Simulation summary

CsKZnSn (space group Amm2), neutral point defect Cs_{K}, 32-atom supercell, referenced to the pure elements / r2SCAN+D3(BJ) / ΔE_f -0.14 eV